r²SCAN gives Al2Au in Fm-3m, no. 225 (fluorite-type structure, in tension along [111], other stresses relaxed) a length of the most stretched Au–Al bond at 0% tensile strain of 2.600 Å, a length of the most stretched Au–Al bond at 1% tensile strain of 2.612 Å, a length of the most stretched Au–Al bond at 2.5% tensile strain of 2.629 Å, a length of the most stretched Au–Al bond at 5% tensile strain of 2.665 Å, a length of the most stretched Au–Al bond at 7.5% tensile strain of 2.706 Å and a length of the most stretched Au–Al bond at 10% tensile strain of 2.749 Å.